Calculated properties

tetragonal BaTiO3 (space group P4mm) by PBE+U → average ε∞ 5.639, static refractive index n(0) averaged over directions 2.375, double refraction (ne − no) -0.091; vs measured: electronic permittivity = 5.76 (approximate, square of visible refractive index 2.4), refractive index = 2.365 (at 546 nm), size of the birefringence = 0.073 (tetragonal, single crystal, 293 K, average of four crystals, optically negative)
ZrN2 (space group Fm-3m), under an applied pressure of 6 GPa by DFT (PBE) → volume per atom 11.6 Å³/atom
Mn2CoAgSb2 (space group R3m) by DFT (PBE) → ΔEf 0.08 eV/atom
SmHfSi (space group I4/mmm), under an applied pressure of 2 GPa by DFT (PBE) → magnetic moment per atom 2.09 Bohr magnetons per atom
orthorhombic tridymite (SiO2) (space group C2221), uniaxial strain ε = +2% along [010] by non-SCC DFTB (tight binding) → strain-induced change in total energy 1.401 meV/atom, uniaxial stress (tension positive) 1.710 GPa
1T-HfS2 (space group P-3m1) by DFT-LDA → volume per atom 20.7 Å³/atom
ordered PbS0.25Se0.25Te0.5 (space group C2/m), uniaxial strain ∥ [100]: +1.5%, transverse dimensions constant by DFT-LDA (remark: doubtful: the gap is so narrow that the bands may be inverted) → directionally averaged hole effective mass (harmonic mean) 0.096 m_e
CuPt-ordered InP0.5As0.5, uniaxial strain ∥ [0001]: +1%, transverse dimensions constant by GFN1-xTB (tight binding) → lowest zone-center optical phonon frequency (negative if imaginary) 31.62 cm-1
SnAsSe3, freestanding sheet, uniaxially strained in-plane by +1.2%, normal to a shortest lattice vector by DFT (PBEsol) → strain-induced change in total energy 0.313 meV/atom, uniaxial stress (tension positive) 0.224 N/m
TiNbV2N4 (space group P3m1) by DFT (PBEsol) → ΔEf -1.33 eV/atom
Bi2Te3 (space group R-3m) by HSE06@PBE → calculated lowest direct bandgap 0.536 eV; vs measured: smallest direct gap = 0.18 eV
GeBi2Se2Te2 (space group Pmm2) by optB88-vdW → volume per atom 32.5 Å³/atom
alpha-WP2, +2.25% shear, axes [010] and [001] by PET-OMat-S (machine-learned potential) → strain-induced change in total energy 1.777 meV/atom, shearing stress (τ) 1.807 GPa
B2 NiMn (space group Pm-3m), -2% biaxial strain in the (001) plane by MEAM (force field) (remark: without LO-TO splitting) → highest phonon wavenumber at q = 0 (without LO–TO splitting) 298 cm-1
RbF (space group Pm-3m) by DFT (PBE) → G_VRH 10.82 GPa, VRH Young's modulus 28.84 GPa, relative energy (rocksalt phase = 0) 99.65 meV/atom, isotropic Poisson ratio (VRH) 0.332; vs measured: RbF (Fm-3m): shear modulus = 12.7 GPa; RbF (NaCl structure, Fm-3m): Young's modulus = 33.35 GPa (polycrystal, 298 K, Voigt-Reuss-Hill average of single-crystal constants, from single-crystal elastic constants); RbF (rock salt, Fm-3m): Poisson's ratio = 0.299 (295 K, Hill average of single-crystal constants, ultrasonic pulse)
Mg2InAlO5 (space group P63/mmc) by DFT (PBEsol) → electron band mass 0.32 m_e